Crystal & System & Method & Remark & Average per-bond ICOHP of a 3-fold aluminum-coordinated oxygen adatom at an fcc site (O–Al bonds) [eV] & Average ICOBI(O–Al) (added O at fcc site, bound to 3 Al) \\
\hline
Al(111) surface carrying 14.5 adsorbed oxygen atoms per nm², with no termination before adsorption & 0.83 nm² surface cell & r2SCAN+rVV10 & from a provisional projection & -5.57 & 0.50 \\